Simulation summary

| formula | space group | system | method | remark | solute-vacancy binding energy (positive if they attract) [eV] |
|---|---|---|---|---|---|
| Ti | P63/mmc | vacancy-assisted ruthenium migration, substitutional on the Ti site, paired with V_Ti | r²SCAN | not checked against measurements | 0.28 |